Calculated properties

Compound; System; Method; Remark; P 2p core-level shift relative to the perfect crystal [eV]; Initial-state P 2p binding-energy shift with respect to the pristine crystal [eV]; Final-state relaxation contribution to the P 2p BE shift from the perfect-lattice value [eV]
InP; phosphorus–tin defect pair (P_In–Sn_In), charge +1, atom: P with 3 P at 2.24 Å, part of the defect; r2SCAN ΔSCF; "such values missed their lab check, which had only other elements; one k-point can split like atoms by about 0.3 eV"; 1.89; 1.72; 0.17